Computed values

1. the reaction Ir(acac)3* → Ir(CH3C(O)CC(CH3)O)(acac)2* + H* on Ir(211) precovered with 1.1 acac per nm², 1.82 nm² cell, acac: acetylacetonate: rev-vdW-DF2 (remark: this method missed its lab check on clean surfaces' barriers) forward barrier E_a,fwd, referenced to the adsorbed reactant 0.97 eV, difference in gas-referenced transition-state energy between the covered and clean surfaces (covered − clean) 0.90 eV
2. reaction Ru(acac)2(CO)2* → Ru(acac)2(CO)* + CO* on Ru(10-11), acac: acetylacetonate: optB88-vdW//rev-vdW-DF2 (remark: the same calculation in rev-vdW-DF2 missed its lab check) forward barrier E_a,fwd, referenced to the adsorbed reactant 0.08 eV, E_TS − E(gas-phase reactant) -4.21 eV